Computed values

| Formula | Symmetry | System | Theory | Remark | Defect formation enthalpy ΔHf [eV] |
|---|---|---|---|---|---|
| Ca8As5P | I-4 | neutral arsenic self-interstitial, 28-atom cell, from the pure elements | SCAN | doubtful: it includes the strain energy of another functional's geometry | 0.07 |